Simulation summary

trigonal Co6RhRu3 (P3m1) (+4.5% uniaxial strain along [1-100]) was studied in HSEsol, where its density of electronic states g(E) within roughly 0.2 eV on either side of the Fermi level equals 0.476 states/eV per atom, its spin polarization near E_F equals -16.68 % and its largest single-site spin moment (m_max) equals 2.208 Bohr magnetons.
Within HSE06, tetragonal Ta2CaK2O7 (I4/mmm) is found to have a calculated energy band gap of 3.6 eV.
Na4TeO5 (I4) (+1% biaxial strain in the (110) plane, other dimensions held) was studied in LDA, where its calculated E_g (direct) equals 1.926 eV.
Within PET-OMat-S (machine-learned potential), orthorhombic ordered Hf0.2Ti0.8N (Immm) (-0.5% uniaxial strain along [010]) is found to have a total energy per atom referenced to zero strain of 0.400 meV/atom and a σ_uniaxial (tensile > 0) of -2.495 GPa.
orthorhombic Ir2V (Cmcm) was studied in MS1, where its density of electronic states g(E) within roughly 0.2 eV on either side of the Fermi level equals 0.881 states/eV per atom.
Within LDA+U, rocksalt cadmium monoxide is found to have a bulk modulus of 163 GPa. Measurements on CdO (Fm-3m) find a bulk modulus of 140 GPa.
Within HSE06, tetragonal InIr4Ca2Ge3 (P-4m2) (-2.4% uniaxial strain along [001]) is found to have a calculated energy band gap of 0.0 eV.
Within PBEsol, monoclinic Cu4Ag3Rh (P2/m) (+2.4% biaxial strain in the (001) plane, other dimensions held) is found to have a density of electronic states g(E) within roughly 0.2 eV on either side of the Fermi level of 0.504 states/eV per atom, a total energy per atom referenced to zero strain of 16.75 meV/atom and a mean in-plane stress σ_∥ (positive = tensile) of 7.509 GPa.
monoclinic Zn2Cd3MgS6 (Cm) was studied in MACE-MPA-0 (machine-learned potential), where its E_form equals -0.8 eV/atom.
Within HSE06, tetragonal Mo3Ta5 (P4/mmm) is found to have a calculated energy band gap of 0.0 eV.
rhombohedral AlGa2B2P5 (R3m) was studied in r2SCAN, where its V/N equals 17 Å^3/atom.
Within MACE-MPA-0 (machine-learned potential), BaLiSi (P63/mmc) is found to have an E_form of -0.2 eV/atom.
V7Ir (I4/mmm) was studied in r2SCAN+rVV10, where its density of electronic states g(E) within roughly 0.2 eV on either side of the Fermi level equals 0.871 states/eV per atom.
Within HSE06, tetragonal Au2CuAg2 (I4mm) (on the lattice of Ag2CuIn2) is found to have a density of electronic states g(E) within roughly 0.2 eV on either side of the Fermi level of 0.265 states/eV per atom.
Within PET-OMat-S (machine-learned potential), Ir2Ga2Sn (P-3m1) is found to have a bulk modulus of 145 GPa.
orthorhombic Sn3TiO8 (Immm) (-2% biaxial strain in the (001) plane) was studied in r2SCAN, where its hole eff. mass (directional harmonic avg.) equals 1.510 m_0, its total energy per atom referenced to zero strain equals 18.37 meV/atom and its mean in-plane stress σ_∥ (positive = tensile) equals -12.59 GPa.
orthorhombic Pd2LaSrAs2 (Imm2) was studied in HISS, where its calculated energy band gap equals 0.0 eV.
Within LDA, Ti2ZrSe5Te (P3m1) is found to have a density of electronic states g(E) within roughly 0.2 eV on either side of the Fermi level of 0.270 states/eV per atom.
Within HSE06, trigonal AgRuF6 (P-31c) (at 5 GPa) (remark: doubtful) is found to have a hole eff. mass (directional harmonic avg.) of 2.711 m_0.
Within rev-vdW-DF2, orthorhombic ZnAl5 (Pmma) is found to have a density of electronic states g(E) within roughly 0.4 eV on either side of the Fermi level of 0.373 states/eV per atom.
Within SOGGA11, Cu2GeSe3 (Cm) (on the lattice of Cu2GeS3) is found to have a density of electronic states g(E) within roughly 0.4 eV on either side of the Fermi level of 0.352 states/eV per atom.
Cd2GeSiN4 (I-42m) (+3% biaxial strain in the (001) plane) was studied in r2SCAN, where its m_e* equals 0.15 m_0.
cubic VZrBaSrO6 (F-43m) was studied in r2SCAN, where its E_form equals -3.3 eV/atom.
In2B2PAsSb2 (Amm2) was studied in PBEsol, where its V/N equals 22 Å^3/atom.